Compound & System & Functional & Remark & Result \\
\hline
2H-WS2 (P63/mmc) with V on 3.12% of the W sites (5.7×10²⁰ cm⁻³) & bulk layered crystal, periodic array of neutral dopants, at the undoped r2SCAN+rVV10 lattice, no spin-orbit coupling & r²SCAN on r²SCAN+rVV10 geometries & not checked against measurements & number of free holes per dopant atom 1 \\
GaAs (F-43m) with Sn on 3.12% of the As sites (6.9×10²⁰ cm⁻³) & periodic array of neutral dopants, at the undoped r2SCAN lattice, no spin-orbit coupling & r²SCAN & not checked against measurements & number of free holes per dopant atom 1 \\
F-43m BAs host with germanium incorporated at 1.56% of the arsenic lattice positions (5.7×10²⁰ cm⁻³) & neutral dopants in a periodic supercell, undoped r2SCAN lattice parameters, without SOC & TASK on r²SCAN geometries & not checked against measurements & number of free holes per dopant atom 1 \\
C-substituted GaAlAs$_2$ (P-4m2, 1.56% of As atoms replaced, dopant density 3.4×10²⁰ cm⁻³) & atomically ordered alloy, neutral dopants on a regular lattice, r2SCAN cell of the dopant-free crystal, SOC off & LAK on r²SCAN geometries & not checked against measurements & number of free holes per dopant atom 1 \\
AlP (F-43m) with Be on 3.12% of the Al sites (7.6×10²⁰ cm⁻³) & periodic array of neutral dopants, at the undoped r2SCAN lattice, no spin-orbit coupling & r²SCAN & not checked against measurements & number of free holes per dopant atom 1 \\
substitutional Ge_(1−x)Cd_x (Fd-3m, x = 3.12%, [Cd] = 1.4×10²¹ cm⁻³) & periodic dopants in charge state q = 0, undoped lattice parameters from r2SCAN, w/o SOC, CB edge taken as E$_c$(L) & LAK on r²SCAN geometries & not checked against measurements & number of free holes per dopant atom 2 \\
F-43m InSb host with tin incorporated at 3.12% of the antimony lattice positions (4.5×10²⁰ cm⁻³) & neutral dopants in a periodic supercell, lattice constants fixed at the undoped r2SCAN+rVV10 values, without SOC & r²SCAN & not checked against measurements & number of free holes per dopant atom 1 \\
InAlP2 (P-4m2) with Cd on 6.25% of the In sites (6.8×10²⁰ cm⁻³) & ordered alloy, periodic array of neutral dopants, at the undoped r2SCAN lattice, no spin-orbit coupling & TASK on r²SCAN geometries & not checked against measurements & number of free holes per dopant atom 1 \\
Cd-substituted γ-InSe (R3m, 3.12% Cd on the In site, 5.3×10²⁰ cm⁻³) & bulk, neutral dopants in a periodic supercell, site with 3 Se and 1 In neighbors below the layer midplane (along z), pristine r2SCAN+rVV10 lattice constants, 3m site symmetry, SOC neglected & LAK on r²SCAN+rVV10 geometries & not checked against measurements; another form is close in energy, and other methods may prefer it & number of free holes per dopant atom 1 \\
Si-substituted GaAlAs$_2$ (P-4m2, 3.12% of As atoms replaced, dopant density 6.8×10²⁰ cm⁻³) & atomically ordered alloy, neutral dopants on a regular lattice, r2SCAN cell of the dopant-free crystal, SOC off & HSE06 on r²SCAN geometries & not checked against measurements & number of free holes per dopant atom 1; calculated host bandgap before doping 1.825 eV \\
Cd-substituted InAlP$_2$ (P-4m2, 6.25% of Al atoms replaced, dopant density 6.8×10²⁰ cm⁻³) & atomically ordered alloy, neutral dopants on a regular lattice, r2SCAN cell of the dopant-free crystal, SOC off & LAK on r²SCAN geometries & not checked against measurements & number of free holes per dopant atom 1 \\
hexagonal 2H-WSe$_2$ (P63/mmc) with Se sites 2.08% occupied by P (6.7×10²⁰ dopants/cm³) & non-SOC calculation, bulk layered phase, ordered array of charge-neutral dopants, undoped lattice constants from r2SCAN+rVV10 & HSE06 on r²SCAN+rVV10 geometries & not checked against measurements & number of free holes per dopant atom 1; calculated host bandgap before doping 1.497 eV \\
As-substituted γ-InSe (R3m, 3.12% As on the Se site, 5.3×10²⁰ cm⁻³) & bulk layered crystal, periodic neutral dopants, site beside 3 In (lower half of its layer, along z), undoped r2SCAN+rVV10 lattice, site symmetry 3m, no SOC & HSE06 on r²SCAN+rVV10 geometries & not checked against measurements; another form is close in energy, and other methods may prefer it & number of free holes per dopant atom 1 \\
F-43m AlP host with zinc incorporated at 1.56% of the aluminum lattice positions (3.8×10²⁰ cm⁻³) & neutral dopants in a periodic supercell, undoped r2SCAN lattice parameters, without SOC & LAK on r²SCAN geometries & not checked against measurements & number of free holes per dopant atom 1 \\
Be-substituted GaAlAs$_2$ (P-4m2, 3.12% of Al atoms replaced, dopant density 3.4×10²⁰ cm⁻³) & atomically ordered alloy, neutral dopants on a regular lattice, r2SCAN cell of the dopant-free crystal, SOC off & TASK on r²SCAN geometries & not checked against measurements & number of free holes per dopant atom 1 \\
InAlP$_2$ (P-4m2) at a substitutional Be doping level of 1.4×10²¹/cm³ (12.5% of Al positions) & atomically ordered alloy, neutral dopants on a regular lattice, r2SCAN cell of the dopant-free crystal, SOC off & LAK on r²SCAN geometries & not checked against measurements & number of free holes per dopant atom 1 \\